## LiTa2H6 (C2/m)
DFT (r2SCAN) results
formation energy per atom: -0.2 eV per atom